First-principles data

* ZnMgC (P4_2/mmc): r²SCAN0 (remark: doubtful: it includes the strain energy of another functional's geometry) energy per atom referenced to the F-43m atomic arrangement 74.21 meV atom⁻¹
* SnTe2 (Pa-3), biaxially strained by +3% in the (111) plane: BLYP (remark: doubtful) average DOS within approximately ±0.4 eV of the Fermi level 0.486 states/eV per atom
* A15 Mo3Al (Pm-3n), -2% uniaxial strain along [111]: r2SCAN cell volume per atom 15 Å³ per atom
* IrNTe (P21/c): PET-MAD-S 1.6 (machine-learned potential) K_0 178 GPa
* Ga2In4Se5S (P3m1), uniaxially strained by -2.4% along [1-100]: HSE06+D3 cell parameter a 3.838 Å, theoretical density 5.207 g/cm3, average nearest-neighbor distance 2.542 Å, d_min(S–first shell) 2.504 Å, longest S–X distance (X = first-shell neighbor) 2.517 Å
* C7H5P (Pc): B1WC computed bandgap energy 3.9 eV
* Cu2GaAlSe4 (Aem2): PBEsol enthalpy of formation -0.5 eV atom⁻¹
* Bi4Ag2Au (C2/m): HSE12s average DOS within approximately ±0.2 eV of the Fermi level 0.321 states/eV per atom